Q: What does r²SCAN give for a perfect crystal of fcc Ag (pulled normal to (111) at 0 K with the lateral lattice held and no shear, in its smallest cell, which allows no slip, tension positive)?
A: The normal stress (at 30% strain) is 11.0 GPa.